The (010) surface of In3GaP3Sb (Amm2) (16.7 Å film) was studied in PBEsol, where its ionization potential equals 4.56 eV.

the (11$\bar{2}$0) InAl$_2$BAs$_4$ surface (R3m, rhombohedral) (film 7.9 angstroms in thickness) was studied in r2SCAN, where its ionization potential equals 5.18 eV.